Calculated properties

formula & symmetry & case & theory & remark & result \\
\hline
Mg₃YZn₃ (0001) surface & P6₃/m, no. 176 & d_slab = 4.5 Å & HSE06 & doubtful: it includes the strain energy of another functional's geometry & E_surf 0.87 J/m² \\
Ca₂Ni₃ZnSi₄ & C222, no. 21 & iron at the nickel position (4-fold site), 1/9 substitution & r2SCAN & doubtful & total spin moment per cell 2.258 Bohr magnetons \\
MnAl & Pm-3m & (110) surface, 10.3 Å film & r2SCAN & - & E_surf 1.49 J/m² \\
W3Te4 & - & (10-11) film, about 14 Å thick, with Se for the outermost Te & HSE12s & - & E_vac − E_F 5.09 eV \\
Ti₂TaNi & P4/mmm, no. 123 & - & SOGGA & doubtful: it relaxed to a cell whose proportions differ from the given one's by over 8%; without LO-TO splitting & ω_max(Γ) 270 1/cm \\
Cr₃Pd & Pm3̄n, no. 223 & - & rev-vdW-DF2 & - & E_f 0.21 eV per atom \\
Cu₂MoSe₄ & P4̄2m, no. 111 & sheet, layer number N = 1 & optPBE-vdW & doubtful: it includes the strain energy of another functional's geometry & E_f -0.24 eV per atom \\
Ba₇YAu₂Ga₂ & I4/mmm, no. 139 & near configuration & r2SCAN & doubtful & energy of the pair relative to the two isolated defects 0.079 eV \\
Mg3ScNi4 & P4/mmm & (110) surface, 10.9 Å film & r2SCAN+rVV10 & - & D(E) averaged from about 0.2 eV below to about 0.2 eV above E_F 0.466 states/eV per atom \\
WTiO₄ (001) surface & P2₁, no. 4 & d_slab = 10.1 Å & r2SCAN+rVV10 & - & E_surf 1.94 J/m² \\
ordered AgTa₀.₂₅Nb₀.₇₅O₃ & Im3̄m, no. 229 & - & r2SCAN+rVV10 & - & E_f -2.13 eV per atom \\
Mn₂Ga₂Ge (101̄0) surface & P3̄m1, no. 164 & d_slab = 10.6 Å & MVS & - & magnetic moment 1.16 μB/atom \\